LDA run on Ag2NiSn (P4/nmm), (100) surface, 4.2 Å film (remark: doubtful: it includes the strain energy of another functional's geometry) finished: surface energy = 1.25 J/m2
MACE-MPA-0 (machine-learned potential) run on SrI₂(1 0 0) slab (#62), film thickness 6.3 Å finished: surface energy = 0.05 J/m2
GGA-PBE run on TaScBa₂S₆(11-20) slab (#148), film thickness 7.1 Å finished: surface energy = 0.36 J/m2
PET-OMAD-S (machine-learned potential) run on Al₆MoTi(0 1 0) slab (#12), film thickness 3.8 Å finished: surface energy = 1.92 J/m2
PET-OMat-S (machine-learned potential) run on NaCl-type SnSe(0 0 1) slab, film thickness 6.0 Å finished: surface energy = 0.05 J/m2
GGA-PBE run on MgLiN(0 0 1) slab (#62), film thickness 7.5 Å (remark: doubtful: it includes the strain energy of another functional's geometry) finished: surface energy = 1.77 J/m2
GGA-PBEsol run on MgSiO₃(1 0 0) slab (#12), film thickness 10.3 Å finished: surface energy = 1.13 J/m2
PBE+D3(BJ) run on Mg₂Ge₃O₈(1 0 0) slab (#12), film thickness 4.9 Å (remark: doubtful: it includes the strain energy of another functional's geometry) finished: surface energy = 1.28 J/m2